Computed values

formula  symmetry  system  theory  result
Ge2SnTe4  C2/m  -  optB86b-vdW  calculated band gap 0.0 eV
LiGaAs₂O₇  C2  neutral interstitial gallium (Gaᵢ), 33 atoms per supercell, pure elements as reference  r²SCAN  formation energy 2.1 eV